First-principles data

* Li2CdZrF8 (space group I-4): r2SCAN formation energy -3.4 eV/atom